## O-vacancy center near the dielectric/semiconductor interface of HfO$_{2}$/SiO$_{2}$/s-Si$_{0.75}$Ge$_{0.25}$(001) (strained to Si), 0.1 Å into the amorphous SiO2 from interface 1, the upper (001) face of Si0.75Ge0.25 against SiO2, at a site bonded to 2 Si
HSE06 hybrid DFT results
remark: one site in one model; shallow levels aren't counted
charge state with the lowest formation energy at every Fermi level in the Si$_{0.75}$Ge$_{0.25}$ gap: 0.00 e

## Si dangling bond (backed by two O and one Si) with added OH near the interface of SiO2 on Si0.75Ge0.25(110) strained to Si, 1.4 angstroms inside the SiO$_{2}$ (amorphous) from interface 1
HISS results
remark: one site in one model; shallow levels aren't counted; a lower structure may be missing
charge state with the lowest formation energy at every Fermi level in the Si$_{0.75}$Ge$_{0.25}$ gap: 0.00 e